formula	symmetry	system	functional	result
(10-10)-oriented hexagonal Mg3Y3PtSi2 surface	P-62m	12.4 Å film	DFT (PBEsol)	surface energy 1.41 J/m2
tetragonal WPtAl	I-4m2	-	hybrid DFT (HSE06)	density of states within about 0.4 eV of the Fermi level 0.336 states/eV per atom